First-principles data

Within DFT-PBE, Pt2GeSi (space group Pmn21, #31) is found to have a density of states within about 0.4 eV of the Fermi level of 0.272 states/eV per atom.
Within revPBE, a neutral Ge vacancy (next to 3 Pb and 1 Si) in PbSiGe2 (space group R3m) (28-atom cell, from the pure elements) (remark: doubtful: it includes the strain energy of another functional's geometry) is found to have a formation energy of -0.88 eV.